When the (101) facet of CrMoO4F (P4/nmm, #129) (outermost layer half a plane of Cr2O4, subsurface Mo) is calculated with r²SCAN+U, the displacement of surface oxygen atoms away from the middle of the slab is 0.20 Å and the displacement of surface chromium atoms away from the middle of the slab is -0.22 Å.

When the (110) surface of Nb4MoSb4 (I4/m) (ending in Sb over Nb) is calculated with r2SCAN, the direction-averaged surface stress (tensile positive) is -0.2 N/m.